First-principles data

The recoil ejection of S from the surface of bare zinc-blende ZnS(110) (PKA: S with 4 S–Zn bonds to the surface, depth from topmost atom: 2.05 Å, E_PKA = 10.14 eV, direction: outward normal, cell: 1.22 nm², temperature: 0 K, one trajectory) was studied in r²SCAN molecular dynamics, where its upward displacement of the S atom at 7.01 fs equals 0.54 angstrom, its upward displacement of the S atom at 14.68 fs equals 1.07 angstrom, its upward displacement of the S atom at 23.01 fs equals 1.57 angstrom, its upward displacement of the S atom at 32.09 fs equals 2.04 angstrom, its upward displacement of the S atom at 43.26 fs equals 2.53 angstrom and its upward displacement of the S atom at 56.77 fs equals 3.04 angstrom.